DFT results

transition-state theory on optB88-vdW//r²SCAN+rVV10 (no better than guessing on published processes) gives the initial uptake of SiH2I2 after the inhibitor (dimethylamino)trimethylsilane (100 Pa; a full layer wherever it stays) on bare W(110) versus amorphous Si3N4 with 4.3 NH2 and 4.3 NH per nm² (precursor at 10 Pa) (remark: r2SCAN+rVV10 missed its lab check on sticking probabilities; first steps on ideal surfaces, not a film's selectivity; one patch of a glass that a learned potential made; the slab has a lower form; this approach missed its lab check on selectivity; uptake on W(110) is rough) a log10 of the uptake rate on W(110) over that on Si3N4 (550 °C) of 2.7.